Computed values

Task: estimate the ωB97M-V//r2SCAN+rVV10 result for EtSH adsorbed on bare diamond(100), with symmetric dimers (2×1) (coverage 0.99 per nm², reacted: split into C2H5S (on C) and H (on C), 1 S-H bond opened) (remark: the same calculation in r2SCAN+rVV10 missed its lab check; other products may be lower).
Answer: reactive adsorption energy from the gas (negative if exothermic) -3.85 eV

Q: What does rev-vdW-DF2 give for Ta(NtBu)(NEt2)3 adsorbed on bare TiN(111), ending in Ti (coverage 0.68 per nm², reacted: split into TaC16H38N4 (on Ti) and H (on Ti), 2 C-H bonds opened and 1 Ta-H bond formed) (remark: the same calculation in r2SCAN+rVV10 missed its lab check; other products may be lower)?
A: The reactive adsorption energy from the gas (negative if exothermic) is -6.37 eV.

Task: estimate the RPBE-D3//r2SCAN+rVV10 result for SiMe3Cl adsorbed on GaAs(110), with one OH on each top Ga and one H on each top As (coverage 0.74 per nm², reacted: split into SiC3H9 (on O) and Cl (on Ga), 1 Si-Cl bond opened) (remark: not checked against measurements; the surface is metastable, as it has a lower form; other products may be lower).
Answer: reactive adsorption energy from the gas (negative if exothermic) -1.30 eV

Task: estimate the rev-vdW-DF2 result for NF3 adsorbed on θ-TaN(0001), with a full layer of NH in the places of the next N (coverage 1.12 per nm², reacted: split into NF (on Ta) and 2 × F (on Ta), 2 F-N bonds opened) (remark: not checked against measurements; an idealized termination; other products may be lower).
Answer: reactive adsorption energy from the gas (negative if exothermic) -4.28 eV

Task: estimate the RPBE-D3//r2SCAN+rVV10 result for iPrOH adsorbed on bare monoclinic HfO2(001) (coverage 0.95 per nm², reacted: split into C3H7O (on Hf) and H (on O), 1 O-H bond opened) (remark: the surface is metastable, as it has a lower form; other products may be lower).
Answer: reactive adsorption energy from the gas (negative if exothermic) -2.43 eV

Q: What does RPBE-D3//r2SCAN+rVV10 give for NH2/a-Ta2O5 with 4.7 surface OH groups per nm² (coverage 0.79 per nm², reacted: NH4 (with H2 from the surface, unbound)) (remark: not checked against measurements; one small patch, and a learned potential made the glass; the surface is metastable, as it has a lower form; other products may be lower)?
A: The reactive adsorption energy from the gas (negative if exothermic) is -1.08 eV.

Task: estimate the rev-vdW-DF2//r2SCAN+rVV10 result for SiH(NMe2)3 adsorbed on bare bixbyite In2O3(111) (coverage 0.56 per nm², reacted: split into SiC6H18N3 (on In and O) and H (on O), 1 Si-H bond opened) (remark: not checked against measurements; electrons probably enter the slab's conduction band, so it's sensitive to the cell and method; other products may be lower).
Answer: reactive adsorption energy from the gas (negative if exothermic) -3.96 eV

Task: estimate the HSE06-D3//r2SCAN+rVV10 result for HBr adsorbed on AlN(0001) with OH on 3/4 of the top Al atoms and H2O on the remaining 1/4 (coverage 1.00 per nm², reacted: split into Br (unbound) and H (on O), 1 Br-H bond opened) (remark: not checked against measurements; the slab has an unscreened polarization field; the surface is metastable, as it has a lower form; other products may be lower).
Answer: reactive adsorption energy from the gas (negative if exothermic) -1.22 eV

Q: What does HSE06-D3//r2SCAN+rVV10 give for ClF3 on hydroxylated wurtzite ZnO(0001) (5.6 bridging OH/nm²) (coverage 0.92 per nm², reacted: split into F2Cl (on O and Zn) and F (on Zn), 1 Cl-F bond opened) (remark: not checked against measurements; the slab has an unscreened polarization field; other products may be lower)?
A: The reactive adsorption energy from the gas (negative if exothermic) is -3.90 eV.

Q: What does HSE06-D3//r2SCAN+rVV10 give for EtSH adsorbed on hydroxylated α-Al2O3(1-102), with 4.1 terminal OH and 4.1 bridging OH per nm² (coverage 0.82 per nm², reacted: split into C2H5S (on Al) and H (on O), 1 S-H bond opened) (remark: not checked against measurements; other products may be lower)?
A: The reactive adsorption energy from the gas (negative if exothermic) is -1.36 eV.

Task: estimate the ωB97M-V//r2SCAN+rVV10 result for MeOH adsorbed on bare tetragonal SrTiO3(001), SrO-ended (coverage 0.83 per nm², reacted: split into CH3O (on Sr) and H (on O), 1 O-H bond opened) (remark: not checked against measurements; the real surface's reconstruction is left out).
Answer: reactive adsorption energy from the gas (negative if exothermic) -1.51 eV

Q: What does rev-vdW-DF2//r2SCAN+rVV10 give for adsorbed O3 on clean GaSb(110) (coverage 0.63 per nm², reacted: split into 3 × O (on Ga and Sb), 2 O-O bonds opened) (remark: the same calculation in r2SCAN+rVV10 missed its lab check; other products may be lower)?
A: The reactive adsorption energy from the gas (negative if exothermic) is -7.25 eV.